crystal & space group & system & functional & remark & result \\
\hline
SiH(NMe2)3 adsorbed on TiN(111), with a full layer of O in the places of the next N & - & coverage 1.08 per nm², reacted: its Si on 1 O, rearranged, and in the adsorbate 1 Si-H bond opened and 1 N-H bond formed & r2SCAN+rVV10 & not checked against measurements; an idealized termination; other products may be lower & adsorption energy of the reacted state relative to the gas-phase molecule (negative if exothermic) -1.99 eV \\
Si-I & - & complex of a substitutional selenium dopant and a substitutional boron dopant (SeSi–BSi), charge +1, C3v symmetry, local vibrational mode: the only one, 2-fold degenerate & RPBE at r2SCAN's lattice & - & vibrational wavenumber in the harmonic approximation using a cell with 64 sites 650 1/cm \\
amorphous oxide with a metal composition of In:Ga:Zn = 2:1:2 & - & O atom (bonded to 1 In and 3 Zn; 3.83 Å from the defect) at interstitial H (charge -1; as H on metal; nearest metals In at 1.8 Å, Zn at 1.8 Å, In at 3.0 Å, Zn at 3.1 Å and Zn at 3.2 Å) & LAK on r2SCAN geometries & such values missed their lab check; a learned potential made the glass; usually not the lowest form at this charge; the sign means little, as η is near 1 & nuclear quadrupole coupling constant C_Q of ¹⁷O -3.22 MHz \\
BN/Rh(111) & - & - & RPBE//rev-vdW-DF2 & the same calculation in rev-vdW-DF2 missed its lab check & E$_f$ [BH$_3$(g)/NH$_3$(g)/H$_2$(g) reference] -0.01 eV \\
gas-phase dissociative ionization e⁻ + AlCl3(NCMe) → AlCl3⁺ + MeCN + 2 e⁻ & - & NCMe: acetonitrile & B2GP-PLYP-D3(BJ)//ωB97X-D3(BJ) & not checked against measurements & thermochemical onset at 0 K 12.65 eV \\
clean W(110) & - & bis(cyclopentadienyl)dimethylhafnium adsorbed on a full inhibitor layer of butylphosphonic acid (bound by BuPO3H2 → PC4H10O3* + ½ H2; 5.4 per nm²), less one molecule per cell,, 1.48 nm² cell & rev-vdW-DF2//r2SCAN+rVV10 & not checked against measurements; its electronic state is in doubt; the reference layer relaxed to a lower form & adsorption energy for molecular (undissociated) adsorption, negative if favourable -0.46 eV \\
alpha-Al$_2$O$_3$ & R-3c & oxygen self-interstitial (O$_\text{i}$), charge -1, spin 1/2, about C2 symmetry, nucleus: Al with 6 O at 1.86 to 2.03 Å, 2.48 Å from the atom with the most spin, mean of 2 alike & PBEsol on HSE06 geometries & this charge is never the stable one; the isotropic part lacks core polarization & isotropic ²⁷Al HFCC -4.16 MHz; ²⁷Al anisotropic hyperfine constant b (A∥ = a + 2b) 0.87 MHz \\
single W adatom on clean GaN(10-10) & - & - & rev-vdW-DF2 & the same calculation in r2SCAN+rVV10 missed its lab check on barriers; the adatom is metastable, as it's lower once it enters or rearranges the surface; it may sink or react before it hops; assumes that the spin changes freely along the path; functionals disagree on its spin & activation energy for adatom hopping along the easiest direction 1.542 eV; E$_d$ (hopping, second easiest direction) 3.658 eV \\